Computed values

Crystal & Symmetry & Method & Remark & Enthalpy of mixing ΔH$_{mix}$ from the P2/m end members HfW$_{2}$TiO$_{8}$ and HfMo$_{2}$TiO$_{8}$ [meV per atom] \\
\hline
HfMoWTiO$_{8}$ & Pm & PBE & doubtful: it includes the strain energy of another functional's geometry & -9.116 \\